compound  space group  case  functional  remark  result
Mg4Cu4AsP3  I4mm, #107  -  hybrid DFT (HSE06)  -  mean electron mass 0.42 m_e
Zr2SnS2Se4  P3m1, #156  -  r2SCAN+D3(BJ)  without LO-TO splitting  top optical phonon 327 cm-1
NbPt3  P6_3/mmc, #194  on the lattice of NbIr3  OFR2  -  density of states within about 0.2 eV of the Fermi level 0.636 states/eV per atom
Au2InGaSe4  I-4, #82  -  PET-OMat-S+D3(BJ) (machine-learned potential)  -  energy of formation -0.26 eV/atom
ZnInAlS4  I-4, #82  -3% biaxial strain in the (100) plane  DFT (r2SCAN)  -  lattice constant c 10.10 Å; density 3.610 g/cm³; mean distance to the nearest neighbour 2.289 Å; shortest distance from Zn to its first shell of neighbours 2.327 Å; longest distance from Zn to its first shell of neighbours 2.333 Å; strain normal to the (100) plane 3.139 %
ZnCo2In  P4/mmm, #123  -  DFT (r2SCAN)  -  bulk modulus 166 GPa
Ag2CdSiSeTe3  Cm  -1.2% biaxial strain in the (100) plane  hybrid DFT (HSE06)  -  calculated smallest direct gap 1.179 eV; energy relative to the unstrained cell 2.098 meV/atom; mean in-plane stress, positive in tension -0.925 GPa
Cu3AuAg8  C2/m  -  DFT (r2SCAN)  doubtful: the cell and its end members may not have kept one structure  energy of mixing from AuAg2 and CuAg2 in the Immm structure 21.10 meV/atom
SrSb2SnO6  R3, #146  +3% uniaxial strain along [0001]  DFT (r2SCAN)  doubtful  energy relative to the unstrained cell 2.859 meV/atom; uniaxial stress, positive in tension 1.704 GPa
NaPt2Se3  R-3m, #166  -  r2SCANh  -  calculated band gap 1.34 eV
Bi2As2STe5  R3m, #160  -  B3PW91  -  calculated smallest direct gap 1.081 eV
Ti3Nb3Au2  R32, #155  -  DFT (r2SCAN)  -  volume 17.1 Å³/atom